DFT results

At the PBE level, Pb3CuZr5 in P63/mcm (+0.5% biaxial strain in the (0001) plane) shows a mean atomic volume of 22.3 Å³ per atom.

According to PBE, Ni4Rh10Sr5B10 in Fmmm has a mean atomic volume of 13.5 Å³ per atom.

At the PBE+D3(BJ) level, NbWS2Se2 in P3m1 (+3% biaxial strain in the (0001) plane, other dimensions held) shows a mean density of states in a window of roughly ±0.2 eV centred on EF of 0.496 states/eV per atom, a strain energy of 24.14 meV atom⁻¹ and an average in-plane stress (tensile positive) of 6.480 GPa.

At the HSE06 level, a 2D sheet of tin diselenide (SnSe2) (+1.5% biaxial strain in its plane) shows an EA of 5.08 eV.